* MgPb$_3$S$_4$ [C2/m], +2% equibiaxial strain in (001), other strain components zero: r²SCAN m$_e$* 0.28 mₑ